Calculated properties

Q: What does r2SCAN+rVV10 give for a Si dopant on a Sb site (Si_Sb) in K₄Cu₂SbBi (space group Amm2) (1/4 substitution) (remark: doubtful: it includes the strain energy of another functional's geometry)?
A: The substitution energy E_sub is 2.0 eV.

Q: What does r²SCAN give for the (110) face of L21 MgNi₂Sb (film thickness 10.8 Å)?
A: The E_surf is 0.8 J/m2.

Task: estimate the GGA-PBEsol result for neutral interstitial As (Asᵢ) in Ni₅GeAs (space group P4/mmm) (pure-element reservoirs, 28-atom supercell).
Answer: E_f 2.4 eV

Q: What does rev-vdW-DF2 give for the (11-20) face of BaMgAuZn (space group R3m) (film thickness 9.4 Å)?
A: The mean density of states in a window of roughly ±0.2 eV centred on EF is 0.652 states/eV per atom.